When amorphous Ge24Si10Se41Te25 is calculated with r²SCAN+rVV10 (remark: a learned potential made the glass; this method failed its lab check; its conductivities tend to be low), the κ_AF at 300 K is 0.140 W m-1 K-1 and the D_th at 300 K is 0.114 mm²/s.
We ran r²SCAN+rVV10 on a-Si0.65N0.25H0.1 (ρ = 2.596 g/cm³) (remark: a learned potential made the glass; this method failed its lab check; its conductivities tend to be low) and found that its κ_AF at 300 K is 0.806 W m-1 K-1 and its D_th at 300 K is 0.421 mm²/s.
When a-SiO2-TiO2-TeO2 (34 mol% SiO2 and 7 mol% TiO2, balance TeO2) is calculated with r²SCAN+rVV10 (remark: a learned potential made the glass; this method failed its lab check; its conductivities tend to be low), the κ_AF at 300 K is 0.565 W m-1 K-1 and the D_th at 300 K is 0.287 mm²/s.
When a-GeO2-ZrO2-HfO2 (40 mol% ZrO2 and 20 mol% HfO2, balance GeO2) is calculated with r²SCAN+rVV10 (remark: a learned potential made the glass; this method failed its lab check; its conductivities tend to be low), the κ_AF at 300 K is 0.816 W m-1 K-1 and the D_th at 300 K is 0.344 mm²/s.
We ran r²SCAN+rVV10 on a-ZrO2-ZnO (molar ratio 63:37) (remark: a learned potential made the glass; this method failed its lab check; its conductivities tend to be low) and found that its κ_AF at 300 K is 0.999 W m-1 K-1 and its D_th at 300 K is 0.379 mm²/s.
When amorphous Si15Ge12Te38Se35 is calculated with r²SCAN+rVV10 (remark: a learned potential made the glass; this method failed its lab check; its conductivities tend to be low), the κ_AF at 300 K is 0.125 W m-1 K-1 and the D_th at 300 K is 0.108 mm²/s.
We ran r²SCAN+rVV10 on a-SiO2-BaO (molar ratio 90:10) (remark: a learned potential made the glass; this method failed its lab check; its conductivities tend to be low) and found that its κ_AF at 300 K is 0.850 W m-1 K-1 and its D_th at 300 K is 0.502 mm²/s.
When a-Te74As16Ga10 is calculated with r²SCAN+rVV10 (remark: a learned potential made the glass; this method failed its lab check; its conductivities tend to be low), the κ_AF at 300 K is 0.131 W m-1 K-1 and the D_th at 300 K is 0.111 mm²/s.
When a-Si68H14O10N8 (ρ = 2.371 g/cm³) is calculated with r²SCAN+rVV10 (remark: a learned potential made the glass; this method failed its lab check; its conductivities tend to be low), the κ_AF at 300 K is 0.642 W m-1 K-1 and the D_th at 300 K is 0.352 mm²/s.
We ran r²SCAN+rVV10 on amorphous Zn50In29Ga21 oxide (remark: a learned potential made the glass; this method failed its lab check; its conductivities tend to be low) and found that its κ_AF at 300 K is 0.771 W m-1 K-1 and its D_th at 300 K is 0.297 mm²/s.
When a-ZnO-In2O3-SiO2 (molar ratio 63.6:13.6:22.7) is calculated with r²SCAN+rVV10 (remark: a learned potential made the glass; this method failed its lab check; its conductivities tend to be low), the κ_AF at 300 K is 0.685 W m-1 K-1 and the D_th at 300 K is 0.276 mm²/s.
When a-SiO2-Al2O3 (molar ratio 87:13) is calculated with r²SCAN+rVV10 (remark: a learned potential made the glass; the cells have voids; this method failed its lab check; its conductivities tend to be low), the κ_AF at 300 K is 0.939 W m-1 K-1 and the D_th at 300 K is 0.535 mm²/s.
When amorphous Ga2O3/In2O3-doped SnO2 (9.8 mol% Ga2O3 and 5.8 mol% In2O3) is calculated with r²SCAN+rVV10 (remark: a learned potential made the glass; this method failed its lab check; its conductivities tend to be low), the κ_AF at 300 K is 0.786 W m-1 K-1 and the D_th at 300 K is 0.323 mm²/s.
When amorphous C65B35 at 2.583 g/cm³ is calculated with r²SCAN+rVV10 (remark: a learned potential made the glass; this method failed its lab check; its conductivities tend to be low), the κ_AF at 300 K is 1.95 W m-1 K-1 and the D_th at 300 K is 0.861 mm²/s.
We ran r²SCAN+rVV10 on a-Ta2O5-SiO2 (molar ratio 50.4:49.6) (remark: a learned potential made the glass; this method failed its lab check; its conductivities tend to be low) and found that its κ_AF at 300 K is 0.601 W m-1 K-1 and its D_th at 300 K is 0.303 mm²/s.
When a-Se55Ge31As14 is calculated with r²SCAN+rVV10 (remark: a learned potential made the glass; this method failed its lab check; its conductivities tend to be low), the κ_AF at 300 K is 0.168 W m-1 K-1 and the D_th at 300 K is 0.122 mm²/s.
When a-Se69Te24In7 is calculated with r²SCAN+rVV10 (remark: a learned potential made the glass; this method failed its lab check; its conductivities tend to be low), the κ_AF at 300 K is 0.138 W m-1 K-1 and the D_th at 300 K is 0.109 mm²/s.
When a-La2O3-TiO2-HfO2 (molar ratio 23.5:40.7:35.8) is calculated with r²SCAN+rVV10 (remark: a learned potential made the glass; this method failed its lab check; its conductivities tend to be low), the κ_AF at 300 K is 0.773 W m-1 K-1 and the D_th at 300 K is 0.330 mm²/s.
We ran r²SCAN+rVV10 on a-B0.25C0.61H0.14 (ρ = 2.478 g/cm³) (remark: a learned potential made the glass; this method failed its lab check; its conductivities tend to be low) and found that its κ_AF at 300 K is 1.68 W m-1 K-1 and its D_th at 300 K is 0.762 mm²/s.
We ran r²SCAN+rVV10 on amorphous Sn39In24Ga21Zn16 oxide (remark: a learned potential made the glass; this method failed its lab check; its conductivities tend to be low) and found that its κ_AF at 300 K is 0.799 W m-1 K-1 and its D_th at 300 K is 0.318 mm²/s.
When a-SiO2-MgO-Al2O3 (molar ratio 61.5:34.4:4.2) is calculated with r²SCAN+rVV10 (remark: a learned potential made the glass; this method failed its lab check; its conductivities tend to be low), the κ_AF at 300 K is 1.02 W m-1 K-1 and the D_th at 300 K is 0.491 mm²/s.
When a-Al2O3-SiO2-CaO (molar ratio 55:23.3:21.7) is calculated with r²SCAN+rVV10 (remark: a learned potential made the glass; this method failed its lab check; its conductivities tend to be low), the κ_AF at 300 K is 1.18 W m-1 K-1 and the D_th at 300 K is 0.525 mm²/s.
We ran r²SCAN+rVV10 on amorphous In2O3-doped SnO2 (23.5 mol% In2O3) (remark: a learned potential made the glass; this method failed its lab check; its conductivities tend to be low) and found that its κ_AF at 300 K is 0.814 W m-1 K-1 and its D_th at 300 K is 0.329 mm²/s.
When amorphous Ge24S50Te26 is calculated with r²SCAN+rVV10 (remark: a learned potential made the glass; this method failed its lab check; its conductivities tend to be low), the κ_AF at 300 K is 0.147 W m-1 K-1 and the D_th at 300 K is 0.121 mm²/s.